DFT results

compound  case  method  remark  magnesium 2p3/2 ionisation energy referred to the adsorbate-free surface's vacuum level after calibration against a single measured line [eV]
bare MgO(100)  surface Mg atom (bonded to 5 O, and to N of the adsorbate; 0.2 Å above the adsorbate-free surface's top heavy atom; one of 3 alike) beside intact adsorbed ZrCp(NMe2)3, coverage 0.71 per nm²  PBEsol ΔSCF on r²SCAN+rVV10 geometries  its lab check passed, but had no case like this; its calibration, in a metal, may not carry over; a bond of the surface opens  53.45
amorphous SiO2 bearing 4.1 OH groups per square nanometer  Mg atom (bonded to 4 O of the surface) of the adsorbed product of the step O-H* + O-Mg(C5H5)* → (O)2Mg* + CpH (earlier: MgCp2 binds at O-H and loses Cp as CpH), coverage 0.69 per nm²  HSE06 ΔSCF on r²SCAN+rVV10 geometries  its lab check passed, but had no case like this; one small patch, and a learned potential made the glass; the surface is metastable, as it has a lower form; its calibration, in a metal, may not carry over; the product may have lower forms  58.10
bare amorphous InGaZnO4  Mg atom (bonded to 2 C, and to 2 O of the surface) of intact adsorbed MgCp2, coverage 0.86 per nm²  r²SCAN ΔSCF on r²SCAN+rVV10 geometries  its lab check passed, but had no case like this; one small patch, and a learned potential made the glass; partly dissociated, with a bond stretched by over 18%; its calibration, in a metal, may not carry over; at best metastable, as a reacted form is lower  56.20